Within PBEsol ΔSCF on r2SCAN+rVV10 geometries, a Si atom (in Cl3Si; bonded to 3 Cl, and to 2 Ru of the surface) of reacted SiCl4 (split into Cl3Si (on Ru) and Cl (on Ru)) on clean Ru(0001) (coverage 0.99 × 10¹⁴ cm⁻²) (remark: not checked against measurements; other products may be lower) is found to have a XPS chemical shift of Si 2p3/2 vs. Si bonded to 4 Cl in SiCl4(g) (adsorbate-free surface work function added) of -3.47 eV. Within r2SCAN ΔSCF on r2SCAN+rVV10 geometries, a surface Mo atom (bonded to 10 Mo, and to Cl and Si of the adsorbate; 0.2 Å above the adsorbate-free surface's top heavy atom; one of 2 alike) beside reacted Si(nPr)Cl3 (split into C3H7Si (on Mo) and 3 × Cl (on Mo)) on bare Mo(110) (coverage 0.89 per nm²) (remark: its lab check passed, but had no case like this; other products may be lower) is found to have a BE(Mo 3d5/2) relative to the Fermi edge with single-line experimental calibration of 227.85 eV, a Mo 3d5/2 BE shift from the substrate signal of -0.05 eV, a Mo 3d5/2 CLS in the initial-state approximation, relative to the substrate peak of 0.04 eV and a final-state (screening) contribution to the Mo 3d5/2 binding energy shift from the substrate line of -0.09 eV.